When solid Fe(C13H21)(P5) (C13H21 has SMILES CC(C)(C)c1cc[c-](C(C)(C)C)c1) (molecular crystal, space group Pca21, 4 formula units per primitive cell, an ordered model of a disordered crystal) is calculated with rev-vdW-DF2, the volumetric mass density is 1.512 g cm⁻³, the smallest lattice constant is 6.528 angstrom, the median(a, b, c) is 14.017 angstrom and the longest lattice parameter is 18.624 angstrom.
We ran r2SCAN+rVV10 on tetragonal P42/nmc Hf$_{0.5}$Zr$_{0.5}$O$_{2}$ co-doped with Y on 6.25% of cation sites and H on 3.12% of anion sites (stress-free, Hf$_{15}$Zr$_{15}$Y$_{2}$O$_{62}$H$_{2}$ SQS supercell, one configuration) and found that its mass per unit volume is 8.095 g cm⁻³ and its effective frequency of the polar phonons is 187 cm^-1.
When Si randomly substituted for Zr in ZrSi$_{2}$ [Cmcm, no. 63] (11.8 defects per 100 lattice sites, i.e. 35% of the Zr sublattice) is calculated with PBEsol (remark: the lattice partly rebuilt itself on relaxing; not fully relaxed), the mass per unit volume is 4.24 g cm⁻³ and the volume change relative to the perfect crystal with the same number of lattice sites (uncertainty at least 0.5 percentage points) is 0.1 %.
We ran r2SCAN+rVV10 on monoclinic ZrO$_{2}$ (P21/c) alloyed with Ge and Sn at 3.12% and 3.12% of the metal sites, respectively (stress-free, Zr$_{30}$GeSnO$_{64}$ SQS supercell, one configuration) and found that its mass per unit volume is 5.855 g cm⁻³ and its effective frequency of the polar phonons is 346 cm^-1.
When Mg randomly substituted for Al in CuAl$_{2}$ [I4/mcm, no. 140] (2.9 defects per 100 lattice sites, i.e. 4% of the Al sublattice) is calculated with PBEsol, the mass per unit volume is 4.46 g cm⁻³ and the volume change relative to the perfect crystal with the same number of lattice sites (uncertainty at least 0.5 percentage points) is 0.5 %.
We ran r2SCAN+rVV10 on tetragonal (P42/nmc) ZrO2 with Ba on 3.12% of the cation sites and W on 3.12% of the cation sites (stress-free, one quasi-random Zr30BaWO64 cell) and found that its mass per unit volume is 6.171 g cm⁻³ and its effective frequency of the polar phonons is 204 cm^-1.
When solid Er(C11H20N2)(C11H19N2)3 (C11H20N2 has SMILES CC(C)(C)c1cc(C(C)(C)C)[nH]n1, C11H19N2 has SMILES CC(C)(C)c1cc(C(C)(C)C)[n-]n1) (molecular crystal, space group P21/c, 4 formula units per primitive cell) is calculated with rev-vdW-DF2, the volumetric mass density is 1.269 g cm⁻³ and the unit cell dimension along the unique axis is 10.418 angstrom.
We ran r2SCAN+rVV10 on Hf$_{0.5}$Zr$_{0.5}$O$_{2}$ in the monoclinic P21/c phase, La substituting on 6.25% of cation sites and H on 3.12% of anion sites (stress-free, Hf$_{15}$Zr$_{15}$La$_{2}$O$_{62}$H$_{2}$ SQS supercell, one configuration) and found that its mass per unit volume is 7.847 g cm⁻³ and its effective frequency of the polar phonons is 343 cm^-1.
When w-AlN:Fe with Fe at 25% of cation sites (stress-free, Al$_{36}$Fe$_{12}$N$_{48}$ SQS supercell, one configuration) is calculated with r2SCAN+rVV10 (remark: an electronic state is unsure), the mass per unit volume is 3.733 g cm⁻³.
When Pd randomly substituted for Cu in Cu [Fm-3m, no. 225] (defect-to-lattice-site ratio 25.0:100) is calculated with PBEsol, the mass per unit volume is 10.1 g cm⁻³ and the volume change relative to the perfect crystal with the same number of lattice sites (uncertainty at least 0.5 percentage points) is 8.3 %.
We ran r2SCAN+rVV10 on monoclinic HfO$_{2}$ (P21/c) alloyed with Mg and Ta at 3.12% and 6.25% of the metal sites, respectively (stress-free, Hf$_{29}$Ta$_{2}$MgO$_{64}$ SQS supercell, one configuration) and found that its mass per unit volume is 10.045 g cm⁻³ and its effective frequency of the polar phonons is 343 cm^-1.
We ran rev-vdW-DF2 on solid Fe(C5H6ClO2)3 (C5H6ClO2 has SMILES CC(=O)C(Cl)=C(C)[O-]) (molecular crystal, space group C2/c, Z = 2 in the primitive cell) and found that its volumetric mass density is 1.655 g cm⁻³ and its unit cell dimension along the unique axis is 9.286 angstrom.
We ran r2SCAN+rVV10 on polar orthorhombic (Pca21) Hf0.5Zr0.5O2 with Mg on 6.25% of the cation sites and Ta on 12.5% of the cation sites (stress-free, one quasi-random Hf13Zr13Ta4Mg2O64 cell) and found that its mass per unit volume is 8.322 g cm⁻³ and its effective frequency of the polar phonons is 304 cm^-1.